Calculated properties

r2SCAN on a learned potential's geometries run on excess oxygen atom in a-Ti47N33O20, average over structural realizations (remark: a learned potential made the glass; too high, as those sites weren't relaxed in DFT) finished: median ΔE of the other sites relative to the lowest-energy site = 2.89 eV
r2SCAN on a learned potential's geometries run on excess boron atom in a-Ti37Al27C36, average over structural realizations (remark: a learned potential made the glass; too high, as those sites weren't relaxed in DFT) finished: median ΔE of the other sites relative to the lowest-energy site = 2.19 eV